vdW-DF2 run on Ga3AlP2Sb2 (R3m) (remark: without LO-TO splitting) finished: highest-frequency Γ mode without LO–TO splitting = 390 cm⁻¹
PBEsol run on Ga₂CuAg (#139) finished: min. optical phonon freq. at Γ (imag. as negative) = 77.31 cm⁻¹